amorphous phase of InGaZnO4 (270 K/ps quench), In atom (bonded to 6 O at 2.15 to 2.33 Å), defect-free, quenched sample 1; r2SCAN with semicore states (remark: such values missed their lab check, which had only other elements; a learned potential made the glass; the sign means little, as η is near 1); C_Q(¹¹⁵In) -165 MHz
amorphous In-Ga-Zn oxide (In:Ga:Zn = 4:2:3), O atom (bonded to 3 In and 1 Zn; 2.97 Å from the defect) at an O vacancy holding one H (charge +1; as H on metal; the missing O was bonded to 2 In and 1 Ga; nearest metals Ga at 1.7 Å, In at 2.2 Å, In at 2.3 Å, Zn at 2.7 Å and Zn at 3.5 Å); DFT (r2SCAN) (remark: not checked against measurements; a learned potential made the glass; without the cell's charged background, about 0.2 eV higher per unit of positive charge; with the core hole its sign may differ); ΔEB(O 1s, initial state) with respect to the pristine-film O average -0.18 eV; initial-state ΔBE(O 1s) vs. the same atom without the defect 0.12 eV